| Crystal | System | Method | Remark | Result |
|---|---|---|---|---|
| reaction Ir(acac)(CO)<sub>2</sub>* → Ir(acac)(CO)* + CO* on Ir(100) | acac: acetylacetonate | optB88-vdW//rev-vdW-DF2 | the same calculation in rev-vdW-DF2 missed its lab check; the barrier may be too low, as DFT didn't follow the whole path; it probably has a faster way to split; the top lies below the separated reactants or products | intrinsic activation energy of the surface step, from the adsorbed reactant -0.04 eV; TS energy vs. gas-phase reactant -3.41 eV |
| elementary step cyclo[C(CH<sub>2</sub>O)CHCHCHCH]* → cyclo[C(CH<sub>2</sub>)CHCHCHCH]* + O* on the Rh(100) surface | - | optB88-vdW//rev-vdW-DF2 | the same calculation in rev-vdW-DF2 missed its lab check | intrinsic activation energy of the surface step, from the adsorbed reactant 0.91 eV |
| reaction MoO2(acac)2* → MoO2(acac)* + acac* on Mo(110) precovered with 4.6 NH per nm² | 1.75 nm² cell, acac: acetylacetonate | r2SCAN+rVV10//rev-vdW-DF2 | the same calculation in rev-vdW-DF2 missed its lab check on clean surfaces' barriers; only an estimate, as no saddle converged | intrinsic activation energy of the surface step, from the adsorbed reactant 1.69 eV; TS energy vs. gas-phase reactant -4.46 eV; E<sub>TS</sub>(covered) − E<sub>TS</sub>(clean), both relative to the gas phase 2.12 eV |
| transfer of one oxygen atom from HCOOH* to the surface, leaving CHOH*, on Ru(0001) initially covered with 1.3 Cp rings/nm² | lateral cell area: 1.59 nm² | optB88-vdW//rev-vdW-DF2 | the same calculation in rev-vdW-DF2 missed its lab check on clean surfaces' barriers | intrinsic activation energy of the surface step, from the adsorbed reactant 0.82 eV |